Computed values

compound  space group  case  functional  remark  effective activation energy at 300 °C of diffusion by the Zr vacancy, formation plus migration (along c) [eV]  effective activation energy at 300 °C of diffusion by the Si antisite-vacancy pair, formation plus migration (along c) [eV]  effective activation energy at 300 °C of diffusion by the Zr interstitial, formation plus migration (along c) [eV]
zirconium monosilicide  Cmcm  0.2 at% Si above stoichiometry  r2SCAN + dilute-defect thermodynamics  this method missed its lab check on diffusion in compounds; a lower path may exist  3.97  3.14  11.11